DFT results

We ran N12 on Mg2HgZnTe4 in Pmm2 and found that its volume per atom is 32.3 Å³ per atom.
We ran HISS on K3LuBrCl5 in P1 and found that its softest optical mode frequency at q = 0 (negative if unstable) is 38.38 cm⁻¹.
When Cd3HgSTe3 in P3m1 (-1.5% uniaxial strain along [11-20]) is calculated with Stillinger-Weber (force field), the softest optical mode frequency at q = 0 (negative if unstable) is 33.60 cm⁻¹.
We ran DD-r²SCANH on β-white elemental phosphorus (P = 0.5 GPa) and found that its computed VBM–CBM gap is 4.08 eV. In experiments on P (fibrous red phosphorus, P-1) at ambient pressure, the band gap is 1.9 eV.
When Ti3MnFe2 in P4/mmm (P = 4 GPa) is calculated with MGGAC, the density of states N(E) averaged over approximately E_F ± 0.2 eV is 0.425 states/eV per atom, the spin polarisation near the Fermi level is -55.29 % and the max. atomic spin moment m_s is 1.152 Bohr magnetons.
We ran DFT (PBEsol) on YCd2SbO6 in R3 and found that its softest optical mode frequency at q = 0 (negative if unstable) is 86.58 cm⁻¹, its average high-frequency dielectric constant is 4.667, its polarization-averaged long-wavelength refractive index is 2.160 and its n_e − n_o is -0.057.
When Ba2MgCdAu4Zn4 in C2/m is calculated with PET-OMat-S (machine-learned potential), the incompressibility is 54 GPa.
We ran rev-vdW-DF2 on BiSCl in P3m1 and found that its theoretical density is 5.464 g/cm³, its average nearest-neighbour interatomic distance is 2.800 Å, its lattice parameter a is 4.028 Å, its lattice constant c is 5.981 Å and its mean distance between the bismuth site and the 6 closest atoms is 2.833 Å. As measured, BiSCl (Pnma) has a density of 6.04 g/cm³ (298 K, X-ray).
We ran EV93 on H2HgF4 in C2/m (P = 6 GPa) and found that its computed VBM–CBM gap is 2.83 eV.
We ran DFT (PBEsol) on Ag5H4F in C2/m and found that its volume per atom is 11.0 Å³ per atom.
We ran DFT (PBEsol) on KHCl2 in R-3m and found that its softest optical mode frequency at q = 0 (negative if unstable) is 86.22 cm⁻¹, its average high-frequency dielectric constant is 2.155, its polarization-averaged long-wavelength refractive index is 1.468 and its n_e − n_o is 0.189.
When Ag2PbBr4 in C2/m (+1.5% biaxial (010) strain at constant perpendicular cell length) is calculated with r2SCAN meta-GGA (remark: doubtful: it relaxed to a cell whose proportions differ from the given one's by over 8%), the softest optical mode frequency at q = 0 (negative if unstable) is 15.67 cm⁻¹.
We ran evGW0@r²SCAN on Cs3TlF4 in R3m (ε_biax = -2% in the (0001) plane) and found that its computed minimum direct band gap is 7.513 eV.
We ran PET-OMat-S (machine-learned potential) on MoW2AlN4 in P3m1 and found that its C44 is 46.05 GPa, its Poisson's ratio (Voigt–Reuss–Hill average) is 0.390, its longitudinal wave velocity of the polycrystalline aggregate is 5.865 km/s, its transverse sound velocity v_t of the polycrystalline aggregate is 2.493 km/s and its Debye temperature derived from elastic moduli is 371.0 K.
When PdAl in R-3m is calculated with r2SCAN meta-GGA, the volume per atom is 14.2 Å³ per atom.
We ran optB86b-vdW on YO2 in C2/m and found that its computed minimum direct band gap is 3.980 eV.
We ran r2SCAN meta-GGA on Si5C2Ge3 in R3m (P = 2 GPa) and found that its volume per atom is 16.3 Å³ per atom.
When YInSSe in R3m is calculated with SCAN+rVV10, the ΔE_f is -1.56 eV per atom.
We ran HSE06 hybrid DFT on Hf2TaNbC4 in I4/mmm (remark: doubtful: it includes the strain energy of another functional's geometry) and found that its ΔE_f is -0.90 eV per atom.
When ScAsSe3 in P2_1/m is calculated with DFT (PBEsol) (remark: doubtful), the total (electronic + ionic) dielectric constant is 53.9.
When Cd2Sn2S3Se in Cm (in the Pb2Sn2S3Se lattice) is calculated with N12, the computed VBM–CBM gap is 0.88 eV.
We ran DFT-LDA on Co2FeGa in P4/mmm and found that its density of states N(E) averaged over approximately E_F ± 0.4 eV is 0.798 states/eV per atom, its spin polarisation near the Fermi level is -28.88 % and its max. atomic spin moment m_s is 2.581 Bohr magnetons.
When Cs2Sb2SeTe3 in P1 is calculated with DFT (PBEsol), the incompressibility is 8 GPa.
We ran DFT (PBEsol) on MnGaF6 in R-3 and found that its ΔE_f is -2.47 eV per atom.
We ran r2SCAN meta-GGA on YAl3O6 in R3 (uniaxial [0001] strain of +2.25%, laterally clamped) and found that its softest optical mode frequency at q = 0 (negative if unstable) is 167.1 cm⁻¹, its average high-frequency dielectric constant is 3.474, its polarization-averaged long-wavelength refractive index is 1.864 and its n_e − n_o is -0.029.
We ran HSE06+D3(BJ) on ReSeTe in Pm and found that its softest optical mode frequency at q = 0 (negative if unstable) is 105.7 cm⁻¹.
We ran AM05 on Li2ZnSnSTe3 in Cm (remark: doubtful: it includes the strain energy of another functional's geometry) and found that its ΔE_f is -0.58 eV per atom.
When Ba2SrCaS4 in P2/m is calculated with r²SCAN+SOC, the computed VBM–CBM gap is 2.53 eV.
We ran DFT (PBEsol) on Rb2Li2ThO4 in C2/m and found that its total (electronic + ionic) dielectric constant is 13.7.
We ran r²SCAN+D3(BJ)-ATM on BiP3S2Te4 in R3m and found that its volume per atom is 25.0 Å³ per atom.
We ran r²SCAN+D3(BJ)-ATM+SOC on LuAlBr4Cl2 in C2 and found that its volume per atom is 28.6 Å³ per atom.
When YVO4 in I41/amd is calculated with r2SCAN meta-GGA, the softest optical mode frequency at q = 0 (negative if unstable) is 92.60 cm⁻¹, the average high-frequency dielectric constant is 3.963, the polarization-averaged long-wavelength refractive index is 1.991 and the n_e − n_o is 0.189. As measured, it has a refractive index of 1.97 (at 800 nm) and a size of the birefringence of 0.2268 (single crystal, at 589 nm, positive uniaxial).